DFT results

AgAl<sub>4</sub>La<sub>2</sub>Pt<sub>5</sub> (#65)
functional: r2SCAN meta-GGA
average distance between Pt and its 8 nearest neighbours: 2.698 Å